HSE06 on r²SCAN+rVV10 geometries gives wurtzite MgO with 2 Be for Mg in 16 formula units (lowest arrangement found, stress-free) (remark: not checked against measurements; the wurtzite cell's phonons weren't tested) an energy relative to the rock-salt phase of 35.5 meV per formula unit.
r²SCAN+rVV10 gives wurtzite MgO with 6 Be for Mg in 16 formula units (disorder modeled by one quasirandom supercell at zero stress) (remark: not checked against measurements; the rock-salt cell is probably only metastable; the rock-salt cell is far from its ideal form; the wurtzite cell's phonons weren't tested) an energy relative to the rock-salt phase of -70.5 meV per formula unit.